Calculated properties

Task: estimate the rev-vdW-DF2 result for the Mg_{Sb} defect in InSbSeTe₂ (R3m, #160) (25% Mg-doped).
Answer: unit-cell edge length a 4.156 Å, unit-cell parameter c 29.71 Å, mean dopant–neighbour distance over the 6 closest atoms 2.895 Å and ΔV/V (per-atom volumes) -1.706 %

Task: estimate the PBEsol result for the (010) surface plane of TiCoNi₂Al₂ (Amm2, #38) (4.0 Å thick film).
Answer: E_surf 1.85 J/m^2